Simulation summary

BaRh2GaSn (I4mm, No. 107) by r2SCAN → number of 4p electrons per gallium atom in filled states 2.2, occupied Ga 4p band centre relative to E_F -2.48 eV, number of 5s electrons per tin atom in filled states 1.5, occupied Sn 5s band centre relative to E_F -7.56 eV, number of 5p electrons per tin atom in filled states 2.8, occupied Sn 5p band centre relative to E_F -2.70 eV
BaPdSnBi (Cmcm, No. 63) by r2SCAN+rVV10 → nearest-neighbour Pd–Sn distance 2.70 Å, nearest-neighbour Pd–Bi distance 2.73 Å, nearest-neighbour Ba–Bi distance 3.63 Å
Ni5Sb (Cmmm, No. 65) by r2SCAN → reflectivity at 450 nm 56 %, reflectivity at 550 nm 63 %, reflectivity at 633 nm 65 %, reflectivity at 650 nm 65 %
MnPuF6 (Fm-3m) by HSE06 → computed minimum vertical gap between the valence and conduction bands 2.68 eV